Calculated properties

Formula  Space group  System  Theory  Result
half-Heusler ErPtSb  -  -  r²SCAN  rms displacement along one axis at 298 K (Er) 0.070 Å; rms displacement along one axis at 298 K (Pt) 0.078 Å; rms displacement along one axis at 298 K (Sb) 0.070 Å
ZnCr2SnO6  R3  -  r2SCAN+U and HSE06  strongest infrared line 496 cm-1; strongest infrared line's intensity 2583 km/mol; total infrared intensity 7574 km/mol; highest polar longitudinal frequency 714 cm-1
K2Zn3O4  C2/c  -  r²SCAN  volume 14.5 Å³ per atom
Ba5SrS6  C2/m  p-type carriers  r2SCAN with spin–orbit coupling  Seebeck coefficient at 900 K (doping 1e+18 per cm³) 798 μV/K; Seebeck coefficient at 900 K (doping 1e+19 per cm³) 600 μV/K; Seebeck coefficient at 900 K (doping 1e+20 per cm³) 403 μV/K; Seebeck coefficient at 900 K (doping 1e+21 per cm³) 212 μV/K